Calculated properties

## monoclinic hafnium(IV) oxide (No. 14), Te replacing O (Te_O), O site with 3 Hf ligands, mean bond length 2.08 Å, net spin moment 0 μB when the charge is +2 and 1 μB when it is +1
DFT-r2SCAN results
remark: it has rearranged away from the named sites; one charge is never the lowest (negative U); from an extrapolated curve; such barriers missed their lab check, and real ones can be far lower
classical activation energy for electron capture at charge +2, from the CC diagram: 0.09 eV

## hfac* + CH₃OH* → Hhfac* + CH₃O* on Ir(111), Hhfac: hexafluoroacetylacetone (enol), hfac: hexafluoroacetylacetonate
harmonic transition-state theory on RPBE//rev-vdW-DF2 results
remark: a lower minimum lies just before the saddle
log10 of the site-normalized forward rate constant in s⁻¹ at unit coverages, 200 °C: 9.4
log10 of the site-normalized forward rate constant in s⁻¹ at unit coverages, 300 °C: 9.9
log10 of the site-normalized forward rate constant in s⁻¹ at unit coverages, 400 °C: 10.3

## the gas-phase reaction Bi(CF3)3 → Bi(CF3)2 + CF3
a collision-limit estimate on PBE0-D3(BJ) results
remark: not checked against measurements
common logarithm of an upper bound on the high-pressure-limit rate constant in s⁻¹ at 200 °C: -0.9
common logarithm of an upper bound on the high-pressure-limit rate constant in s⁻¹ at 300 °C: 2.7
common logarithm of an upper bound on the high-pressure-limit rate constant in s⁻¹ at 400 °C: 5.2

## HF attack on a Si(OH)F₂-OSiH₃ cluster representing SiO₂ with Si–O bond rupture in aqueous medium, 3 additional explicit H₂O, etchant at 1 mol L⁻¹, associative reaction path
B3LYP-D4/C-PCM results
remark: this method missed its lab check
Gibbs free energy rise ΔG (25 °C, between the two barrier-defining points of ωB97M-V): 37.7 kJ/mol

## coincidence interface of tetragonal MoSi2(110) with N-terminated WC-type TaN(0001), commensurate 4:9 interface supercell, rotated 0.1°, TaN strained 2.8%/2.5%
DFT-PBEsol results
remark: the same calculation in r2SCAN missed its lab check; an idealized interface; the parted face is only metastable
thermodynamic work of adhesion: 2.72 J/m2
work of separation for a clean split at the interface, with no atoms transferred between the faces: 3.59 J/m2

## Zn(C₂H₅) + H → Zn + C₂H₆ (all species adsorbed on Mo(110))
harmonic transition-state theory on rev-vdW-DF2 results
remark: this method missed its lab check on barriers; only an estimate, as no saddle converged
log10 of the site-normalized forward rate constant in s⁻¹ at unit coverages, 200 °C: 2.4
log10 of the site-normalized forward rate constant in s⁻¹ at unit coverages, 300 °C: 4.0
log10 of the site-normalized forward rate constant in s⁻¹ at unit coverages, 400 °C: 5.2
log10 of the reverse rate constant in s⁻¹ at 300 °C, per site at unit coverages: 3.8

## Mo((CH3)3CN)(NH2) adsorbed on Mo/N-terminated β-Mo2N(001)
optB88-vdW//rev-vdW-DF2 results
remark: the same calculation in rev-vdW-DF2 missed its lab check; the program warned about an electronic state
formation energy referenced to solid Mo and gas-phase CH₄, NH₃ and H₂: 0.67 eV

## W at the (21-31) twin boundary in hcp Ru, substituting on the most open Ru site, one solute atom per 0.93 nm²
DFT-r2SCAN results
remark: this method missed its lab check
energy of the segregated solute minus that of the solute on a substitutional site in bulk Ru: -0.24 eV

## Al in place of Sc at the Al₃Sc(111) / TaN(0001) (WC-type, N-terminated) coincidence interface, substituting on the most open Sc site, one antisite atom per 0.87 nm², matched at 1:4 surface cells, rotated by 0°, TaN strained by -1.6% and -1.6%
DFT-r2SCAN results
remark: not checked against measurements; an idealized interface, with no sites tried inside the TaN
impurity segregation energy with respect to a substitutional lattice site in bulk Al₃Sc (negative if bound): -0.34 eV

## amorphous phase of In-Ga-Zn-O with 2:2:1 cation stoichiometry, O atom (bonded to 2 Ga and 1 Zn; 2.98 Å from the defect) at interstitial H (charge +1; as a hydroxyl; nearest metals Ga at 2.3 Å, Ga at 2.5 Å, Zn at 2.6 Å, In at 2.7 Å and Zn at 3.2 Å)
LAK on r²SCAN geometries results
remark: such values missed their lab check; a learned potential made the glass
¹⁷O quadrupole coupling constant (C_Q): 5.50 MHz

## pair of bare W(110) and, as its reference, amorphous SiO₂ with 4.1 OH/nm², initial uptake of (cyclopentadienyl)tris(dimethylamido)hafnium after the inhibitor butanoic acid (100 Pa; a full layer wherever it stays), gas-phase precursor at a pressure of 10 Pa
transition-state theory on optB88-vdW//r²SCAN+rVV10 (no better than guessing on published processes) results
remark: r2SCAN+rVV10 missed its lab check on sticking probabilities; first steps on ideal surfaces, not a film's selectivity; one patch of a glass that a learned potential made; the slab has a lower form; this approach missed its lab check on selectivity; uptake on SiO2 is rough; uptake on W(110) is rough
log10 of the ratio of the uptake rate on W(110) to that on SiO₂ at 150 °C: 3.2
log10 of the ratio of the uptake rate on W(110) to that on SiO₂ at 250 °C: 2.2
log10 of the ratio of the uptake rate on W(110) to that on SiO₂ at 350 °C: 1.5

## reaction dmap* + N2H4* → Hdmap* + NH2NH* on Cu(111), Hdmap: 1-dimethylamino-2-propanol, dmap: 1-dimethylamino-2-propoxide
optB88-vdW//rev-vdW-DF2 results
remark: the same calculation in rev-vdW-DF2 missed its lab check
energy barrier measured from the isolated adsorbed reactants: 0.69 eV

## gas-phase dissociative electron attachment e⁻ + GaMe2(AsH3) → GaMe(AsH3)⁻ + CH3
B2GP-PLYP-D3(BJ)//ωB97X-D3(BJ) results
remark: not checked against measurements
thermochemical threshold Eth(0 K): 1.50 eV

## BH(AsH₃) + H⁻ channel of DEA to gaseous BH₂(AsH₃)
r²SCAN-D4//ωB97X-D3(BJ) results
remark: not checked against measurements; a ground state's spin is unsure; a species has a lower, rearranged form; the neutral has a lower form
thermochemical threshold Eth(0 K): 3.42 eV

## H/Si₀.₅Ge₀.₅(100)-(2×1) with two H per dimer (one on each atom), band of the bend of GeH bonded to Ge and two Si (2 modes per cell) at the reacting site after the step Si-H* + Hf(NMe2)4 → Si-Hf(NMe2)3* + HNMe2, simulation cell of 1.2 nm²
DFT-PBEsol results
remark: not checked against measurements; one random arrangement of the alloy; the product may have lower forms
IR intensity per cell from the dynamic dipole normal to the surface: 0.6 km/mol

## F in place of one W atom 3.1 Å below the Si-terminated tetragonal WSi2(112) surface, F relaxes off the site
RPBE on rescaled rev-vdW-DF2 geometries results
remark: the same calculation in rev-vdW-DF2 missed its lab check on pure metals
F-for-W substitutional energy with μ(F) = E(HF, gas) − ½E(H₂, gas) and μ(W) = E(solid W) per atom: 3.35 eV
solute segregation energy (zero at the corresponding site 5.1 Å deep, negative where this site is more stable): -0.68 eV

## the gas-phase dissociation BCl3(NH3) → BCl3 + NH3
CCSD(T)//ωB97X-D3(BJ) results
remark: not checked against measurements
bond strength (BDE, 0 K): 1.00 eV

## Sc-doped rutile TiO₂ with 2 Sc replacing Ti and 1 O vacancy per 8 formula units, lowest-energy configuration found, (101) film coherently strained to RuO₂, space group P1, ideal rutile axes
PBEsol on r²SCAN+rVV10 geometries results
remark: this method missed its lab check
clamped-ion permittivity ε∞,a: 5.99
high-frequency dielectric constant along b: 5.80
high-frequency dielectric constant along c: 6.48

## Pca2₁ ZrO₂ with 6.25% Sn on the cation sites, zero pressure, single Zr₃₀Sn₂O₆₄ SQS realization, uniform (no nucleation or domain walls) switching through the tetragonal phase
r²SCAN+rVV10 results
mean anion displacement relative to the cations: 0.560 Å
path-averaged dynamical charge of the anion: -1.96 e

## amorphous carbon-doped silicon oxide (SiCOH) with a methyl/Si molar ratio of one third (represented by Si₃₀C₁₀O₅₅H₃₀), one Ne atom, at rest in the lowest-energy site of one cell, centered 2.41 Å from the nearest atom of the pristine glass, shortest contact Ne–H 2.53 Å
r²SCAN+rVV10 results
remark: the glass is a bond-switching model
highest harmonic normal-mode frequency of the gas species with the glass network fixed: 80 cm^-1
2nd highest harmonic eigenfrequency of the guest with the glass immobilised: 50 cm^-1
harmonic wavenumber ν̃ of the 3rd highest guest mode in a rigid glass matrix: 50 cm^-1

## the gas-phase reaction Ag(EtCp) → Ag + EtCp
a collision-limit estimate on PBE0-D3(BJ) results
remark: not checked against measurements
common logarithm of an upper bound on the high-pressure-limit rate constant in s⁻¹ at 200 °C: 1.7
common logarithm of an upper bound on the high-pressure-limit rate constant in s⁻¹ at 300 °C: 4.2
common logarithm of an upper bound on the high-pressure-limit rate constant in s⁻¹ at 400 °C: 6.0

## wurtzite-structure AlN containing 8.33 at.% magnesium and 8.33 at.% zirconium relative to total cations, (0001) film, +3% biaxial strain, one Al₄₀Mg₄Zr₄N₄₈ SQS, single-domain
r²SCAN+rVV10 results
remark: not checked against measurements
piezoelectric coefficient e33: 2.78 C/m²
piezoelectric coefficient e31: -0.52 C/m²
piezoelectric coefficient e15: -0.12 C/m²
clamped-film piezoelectric coefficient e31,f: -1.99 C/m²

## surface reaction Ta(CH₃O)₂(NH)(a) → Ta(CH₃O)₂N(a) + H(a) on the N termination of ε-TaN(101̄1)
harmonic transition-state theory on optB88-vdW//rev-vdW-DF2 results
remark: the same calculation in rev-vdW-DF2 missed its lab check on barriers
decadic logarithm of the forward rate coefficient in s⁻¹ at 200 °C: 3.3
decadic logarithm of the forward rate coefficient in s⁻¹ at 300 °C: 5.0
decadic logarithm of the forward rate coefficient in s⁻¹ at 400 °C: 6.2
log10 of the reverse rate constant in s⁻¹ at 300 °C, per site at unit coverages: -2.0

## reaction of adsorbed SiI with adsorbed H to give adsorbed HI and adsorbed Si on the Si-terminated (112) surface of tetragonal MoSi₂
harmonic transition-state theory on RPBE//rev-vdW-DF2 results
remark: the surface itself rearranges; only an estimate, as no saddle converged
log10 of the site-normalized forward rate constant in s⁻¹ at unit coverages, 200 °C: -1.2
log10 of the site-normalized forward rate constant in s⁻¹ at unit coverages, 300 °C: 1.2
log10 of the site-normalized forward rate constant in s⁻¹ at unit coverages, 400 °C: 3.0

## gas-phase dissociative ionization e⁻ + nPr → C2H5 + CH2⁺ + 2 e⁻, parent molecule: propyl radical
CCSD(T)//ωB97X-D3(BJ) results
remark: not checked against measurements
thermochemical threshold Eth(0 K): 14.49 eV

## gaseous NiI(NH2)⁺, doublet, rearranged, cation of: amidoiodonickel
r²SCAN-D4//ωB97X-D3(BJ) results
remark: a ground state's spin is unsure
Eel(quartet) − Eel(doublet): -0.55 eV

## amorphous indium gallium zinc oxide (In:Ga:Zn = 4:2:3 in atomic ratio) with interstitial hydrogen
DFT-r2SCAN results
remark: a learned potential made the glass; not checked against measurements; the RPA puts such levels lower in energy
σ[ε(+1/-1)] over sites (q = -1: hydride only): 0.21 eV

## β-Si₃N₄(0001) with 6.0 NH₂/nm² and 6.0 NH/nm², band of the N-H stretch of NH bonded to two Si (the higher in wavenumber of 2 such; one mode per cell) at the reacting site after the step N-H* + Hf(OMe)4 → N-Hf(OMe)3* + MeOH, simulation cell of 1.5 nm²
DFT-PBEsol results
remark: not checked against measurements; the product may have lower forms; rough, from few k-points
IR intensity per cell summed over both in-plane directions: 35 km/mol

## amorphous In-Ga-Zn oxide (In:Ga:Zn = 1:1:4), O atom (neighbours Ga at 1.88 Å (which has 5 O), Zn at 1.93 Å (4 O), In at 2.06 Å (5 O)), defect-free, quenched sample 1
LAK ΔSCF on r²SCAN geometries results
remark: not checked against measurements; a learned potential made the glass
O 1s binding energy relative to the average for oxygen in the defect-free film: -0.25 eV

## the first transition state in the aqueous cleavage of the Si-C bond of SiF3-CH3 (a cluster model of a low-k organosilicate) by OH⁻, 1 further explicit water, etchant at 1 mol/L, associative path; at this point: Si-O forms and H transfer
B3LYP-D4/C-PCM results
silicon–carbon separation along the bond to the leaving group: 1.818 Å
imaginary frequency magnitude: 51 cm^-1
length of the forming Si–O bond: 3.031 Å
angle between the forming bond and the leaving-group bond: 80 deg

## amorphous SiO₂ surface with an OH density of 4.1 nm⁻², reaction MoOF4 → MoOF3* + F* (opening one of the surface's Si-O bonds), at a gas pressure of 10 Pa, in a 1.45 nm² simulation cell
transition-state theory on r²SCAN+rVV10 results
remark: this method missed its lab check on sticking probabilities; one patch of a glass that a learned potential made; the slab has a lower form; with estimated vibrations
log10(ν / s⁻¹) of the reaction out of the adsorbed state at 250 °C: 12.5
log10(k/s⁻¹) from the adsorbed state at 250 °C: 5.2

## gaseous B(CH2SiMe3)Cl2, name: dichloro(trimethylsilylmethyl)borane
ωB97X-D3(BJ) results
zero-point energy: 3.983 eV